First-principles data

Calculations on Sc4MgRu2Ga (R-3m) with r²SCAN yield a V_zz at the Mg nucleus of -0.28 ×10²¹ V/m², a Mg-site field-gradient asymmetry parameter of 0.00, a size of the Mg NMR quadrupolar coupling C_Q of 1.35 MHz, a highest Mg NQR frequency of 0.404 MHz, a V_zz at the Ru nucleus of -1.41 ×10²¹ V/m² and a Ru-site field-gradient asymmetry parameter of 0.00.
With r²SCAN, we obtain for Ag3Ca2 (R-3m) a V_zz at the Ca nucleus of 0.71 ×10²¹ V/m², a Ca-site field-gradient asymmetry parameter of 0.00, a size of the Ca NMR quadrupolar coupling C_Q of 0.699 MHz and a highest Ca NQR frequency of 0.150 MHz.